DFT results

Crystal & Space group & System & Method & Remark & Result \\
\hline
K5NaO2S & Cm & - & DFT-PBEsol & - & shear modulus (VRH average) 7.52 GPa; aggregate Young's modulus Y (VRH) 19.54 GPa; highest Γ-point phonon frequency of the simulation cell 329.8 1/cm; enthalpy of mixing ΔH_mix from the P-31m end members K6O2S and Na6O2S -2.992 meV atom⁻¹; polycrystalline Poisson's ratio ν (Hill average) 0.300; longitudinal sound speed in the polycrystalline material 3.729 km/s \\
Au2Al2Se3Te & C2 & - & DFT-r2SCAN & - & cell volume per atom 26 Å³ per atom \\
SrGeSn2O6 & Imm2 & - & DFT-PBEsol & - & me* 0.83 m_0 \\
In4GaP4Bi & Imm2 & - & GFN1-xTB (tight binding) & - & cell volume per atom 28 Å³ per atom \\
In2Ga3As2Sb3 & Imm2 & - & DFT-HSE06 & doubtful: the gap is so narrow that the bands may be inverted & hole effective mass (harmonic mean over directions) 0.056 m_0 \\
Au3Cu5 & Cmmm & - & rev-vdW-DF2 & - & calculated bandgap energy 0.0 eV \\
MgVCl6 & R-3 & - & DFT-PBEsol & - & formation enthalpy -1.4 eV atom⁻¹ \\
Zr5Mo & Cmmm & - & DFT-PBEsol & - & cell volume per atom 21 Å³ per atom \\
TiPt2Se5Te & Cm & under 1.5 GPa pressure & rVV10 & - & cell volume per atom 23 Å³ per atom \\
RbCsMgBrCl3 & I4mm & - & DFT-PBEsol & - & bulk modulus K 19 GPa \\
MgLu2Al7 & P-4m2 & - & DFT-r2SCAN & - & calculated bandgap energy 0.0 eV \\
InGa4PSb4 & R3m & - & DFT-HSE06 & - & DOS near EF (about ±0.2 eV) 0.030 states/eV per atom \\
CePdSb & P63/mmc & - & HISS & - & cell volume per atom 25 Å³ per atom \\
InGaTe2I2 & P1 & - & optPBE-vdW & - & cell volume per atom 40 Å³ per atom \\
CdSnGe2P4 & I-4 & on the lattice of CdZnGe2P4 & DFT (LDA) & - & DOS near EF (about ±0.2 eV) 0.535 states/eV per atom \\
CoMoN2 & P63mc & - & PET-OMat-S (machine-learned potential) & - & single-crystal elastic constant C44 53.95 GPa; polycrystalline Poisson's ratio ν (Hill average) 0.288; longitudinal sound speed in the polycrystalline material 6.750 km/s; speed of sound (shear waves, polycrystal) 3.683 km/s; Debye temperature from elastic wave velocities 563.9 K \\
V2MnIr2Ru & I4mm & - & DFT-HSE06 & - & DOS near EF (about ±0.4 eV) 0.294 states/eV per atom; spin polarization near the Fermi level 81.51 %; largest on-site spin moment 4.261 μB \\
ZrVI6 & P-31m & at 4 GPa & r²SCAN+D3(BJ) & not the ground state & largest on-site spin moment 2.579 μB \\
SrPt2Al9 & P6/mmm & - & rMS-RPBEl & - & DOS near EF (about ±0.4 eV) 0.373 states/eV per atom \\
NbPtAl2 & P4/mmm & ε = +1.5% along [001], all other strain components zero & HISS & without LO-TO splitting & highest optical phonon frequency at Γ 342 1/cm \\
NbV3Au4 & I4/mmm & - & DFT-HSE06 & - & DOS near EF (about ±0.4 eV) 0.403 states/eV per atom; spin polarization near the Fermi level -21.81 %; shear modulus (VRH average) 51.01 GPa; aggregate Young's modulus Y (VRH) 132.5 GPa; highest Γ-point phonon frequency of the simulation cell 239.6 1/cm; largest on-site spin moment 2.708 μB \\
LaCo2Ag & P4/mmm & - & MACE-MPA-0 (machine-learned potential) & without LO-TO splitting & highest optical phonon frequency at Γ 177 1/cm \\
ZrTaRu2 & Fm-3m & - & DFT-PBEsol & doubtful: two programs disagree under PBEsol & electron-phonon mass enhancement parameter λ 0.762 \\
double perovskite NaLa2TaO6 & - & (010) plane strained biaxially by -0.8% & HSE12s+SOC & - & calculated bandgap energy 6.0 eV \\